Simulation summary

Q: What does rev-vdW-DF2 give for Al(C2H5)2I on Al/Cu-terminated θ-CuAl2(101) (remark: a bond is so stretched that an adsorbate may be little more than its pieces)?
A: The d_min(Al–Cu), adsorbate Al to surface Cu is 2.42 Å, the shortest bond from adsorbate Al to surface Al is 3.11 Å, the d_min(I–Al), adsorbate I to surface Al is 2.66 Å, the d_min(I–Cu), adsorbate I to surface Cu is 2.87 Å, the r(Al–C) within the adsorbate is 1.99 Å and the length of the C–C bond in the adsorbed state is 1.54 Å.